crystal & symmetry & case & method & remark & result & measured \\
\hline
SiGeO4 & I41md & - & PBE & - & computed direct gap E$_{g}$,dir 3.013 eV & - \\
RuCuAl4 & R-3m & neutral Al vacancy (10-fold site), 24-atom cell, from the pure elements & rVV10 & doubtful: it includes the strain energy of another functional's geometry & formation energy 2.0 eV & - \\
Ga2InN3 & P21/m & - & PET-OMat-S (machine-learned potential) & - & mean atomic volume 13 Å3/atom & - \\
TaNbN2 & Pc & - & PBE & - & bulk modulus 325 GPa & - \\
tetragonal Al$_{2}$AsN & P$\bar{4}$m2, tetragonal & - & r2SCAN & - & electronic density of states near the Fermi level (within about 0.4 eV) 0.169 states/eV per atom & - \\
InAlN2 & P3m1 & (11-20) surface, 8.3 Å film & PBEsol & - & computed energy gap 1.0 eV & Al0.5In0.5N (alloy, wurtzite, P63mc): optical gap = 2.56 eV (film, sputtered on sapphire, degenerate n-type 10^20-10^21 cm-3, Burstein-Moss shifted) \\
SnPtSe4 & P2/m & sheet, 2 layers & PBE+D3(BJ) & - & electron affinity χ 4.6 eV & - \\
tetragonal AsB$_{2}$Sb & P$\bar{4}$m2, tetragonal & $\mathrm{As_{B}}^{×}$ defect, 32-atom simulation cell & HSE06 & - & computed HOMO-LUMO energy gap ΔE$_{HL}$ 0.325 eV & - \\
monoclinic AsNbP & C2/m, monoclinic & $\mathrm{O_{P}}$ defect, 1/12 substitution & LDA & - & electronic density of states near the Fermi level (within about 0.4 eV) 0.216 states/eV per atom & - \\
(100)-oriented C54 titanium digermanide surface & - & thickness t = 3.7 Å & r2SCAN & - & electronic density of states near the Fermi level (within about 0.2 eV) 0.624 states/eV per atom & - \\
galena (PbS) & Fm-3m & (001) surface, 12.0 Å film & PBEsol & - & E$_{surf}$ 0.3 J/m^2 & - \\
(110)-oriented orthorhombic LaOS surface & Cmce, orthorhombic & thickness t = 8.0 Å & HSE06+D3(BJ) & - & computed direct gap E$_{g}$,dir 3.013 eV & - \\
tetragonal Co$_{2}$Ge$_{2}$Y & I4/mmm, tetragonal & $\mathrm{V_{Y}}^{×}$ defect, 25-atom simulation cell & r2SCAN & doubtful: the average over energy may be far from the value at the Fermi level itself, and can even change the other way & electronic density of states near the Fermi level (within about 0.4 eV) 0.539 states/eV per atom & - \\
argutite (germanium dioxide) & - & (100)-oriented surface, thickness t = 6.7 Å & WC & - & valence band maximum below the vacuum level 8.5 eV & - \\
Pb2Ge2Se2STe3 & Cm & - & LDA & - & theoretical density 7.277 g/cc; average nearest-neighbour interatomic distance 2.671 angstrom; cell length a 19.59 angstrom; cell parameter along the b axis 3.966 angstrom; lattice constant c 6.834 angstrom; cell angle beta (conventional cell) 103.2 deg & - \\
YSc2InN4 & I-4m2 & (100) surface, 4.7 Å film & PET-OMAD-S (machine-learned potential) & - & E$_{surf}$ 1.0 J/m^2 & - \\